crystal  space group  theory  calculated bandgap [eV]
Ga3NbTa4  I4/mmm  N12-SX  0.00